HSE06 gives RhAl (P4mm) a D(E) averaged from about 0.2 eV below to about 0.2 eV above EF of 0.427 states/eV per atom.

SCAN+rVV10 gives TaAu (Cmme) (at 20 GPa) a D(E) averaged from about 0.2 eV below to about 0.2 eV above EF of 0.603 states/eV per atom and an average Fermi velocity of 5.435 10⁵ m/s.

r2SCAN predicts that NbCuNi6 (Cmmm) (at 4 GPa) has a D(E) averaged from about 0.2 eV below to about 0.2 eV above EF of 1.012 states/eV per atom.

vdW-DF2 gives hcp Al (uniaxial strain ε = -0.8% along [0001]) a D(E) averaged from about 0.2 eV below to about 0.2 eV above EF of 0.424 states/eV per atom, an average Fermi velocity of 15.35 10⁵ m/s, an elastic strain energy of 0.105 meV per atom and a uniaxial stress (tension positive) of -0.460 GPa.

SCAN+rVV10 predicts that C1 Ga2 Mn2 Y1 (P4/mmm, No. 123) has a D(E) averaged from about 0.2 eV below to about 0.2 eV above EF of 0.347 states/eV per atom, a spin polarisation near the Fermi level of 28.90 % and a largest local spin magnetic moment μ_spin of 2.984 μ_B.

r2SCAN gives NbV2Si6 (C222) a D(E) averaged from about 0.2 eV below to about 0.2 eV above EF of 0.467 states/eV per atom.

vdW-DF-cx predicts that 1T-TiS2 (+3.38% shear, axes [11-20] and [1-100]) has a D(E) averaged from about 0.2 eV below to about 0.2 eV above EF of 0.184 states/eV per atom, an average Fermi velocity of 3.070 10⁵ m/s, an elastic strain energy of 4.001 meV per atom and a τ_shear of 2.042 GPa.

revTPSS gives N2 Sr3 (P-3m1, No. 164) a D(E) averaged from about 0.2 eV below to about 0.2 eV above EF of 0.799 states/eV per atom.